SevenNet-0 (machine-learned potential) run on V2W3C5 in P-6m2, #187 finished: compression modulus = 313 GPa
r2SCAN+rVV10 run on MoP in P-6m2 finished: electronic density of states near the Fermi level (within about 0.4 eV) = 0.379 states/eV per atom, Drude plasma energy ħω_p averaged over directions = 5.543 eV, basal-plane Drude plasma energy ħω_p = 5.218 eV, intraband plasma frequency ω_p (E ∥ c) = 6.142 eV, ⟨ρλ⟩ (orientational average) = 11.42 10⁻¹⁶ Ω m², (ρλ)_ab = 13.04 10⁻¹⁶ Ω m²
LDA run on Ti2SSeTe2 in P3m1 finished: volume = 22.1 Å³ per atom
rigid-ion Morse (force field) run on calcium magnesium dioxide (CaMgO2) in Pmmn, #59, +1.6% biaxial strain in the (001) plane finished: strain energy per atom = 4.667 meV/atom, ⟨σ_∥⟩ (tension positive) = 3.914 GPa
PET-OMAD-S (machine-learned potential) run on Pd3PtW2 in Pmm2, #25 finished: Voigt–Reuss–Hill shear modulus = 119.6 GPa, Young's modulus (Voigt–Reuss–Hill average) = 311.7 GPa, Poisson's ratio (Voigt–Reuss–Hill average) = 0.303, polycrystalline longitudinal sound velocity = 5.047 km s⁻¹, aggregate shear-wave velocity V_S = 2.683 km s⁻¹, θ_D from elastic constants = 364.4 K
PBEsol run on IrTaSi in F-43m, #216, -2.25% biaxial strain in the (001) plane, other dimensions held finished: strain energy per atom = 29.05 meV/atom, ⟨σ_∥⟩ (tension positive) = -12.61 GPa
EAM (force field) run on Au3PdPt8 in C2/m, #12 finished: volume = 15.5 Å³ per atom
r2SCAN run on In2Cu2MgS5 in Cm, #8, +3% biaxial strain in the (010) plane finished: d_max from In to its first coordination shell = 2.559 Å, (010) out-of-plane strain = -2.216 %
r2SCAN run on NaScS2 in R-3m, #166 finished: volume = 24.9 Å³ per atom
rev-vdW-DF2 run on HfMoS2Te2 in P-6m2 finished: theoretical energy band gap = 0.00 eV
r2SCAN run on AlNbO4 in F-43m, at 8 GPa finished: volume = 22.0 Å³ per atom
r2SCAN+rVV10 run on 1T-HfSe2 in P-3m1, +1% uniaxial strain along [0001] finished: strain energy per atom = 0.229 meV/atom, stress along the uniaxial loading direction (positive for tension) = 0.320 GPa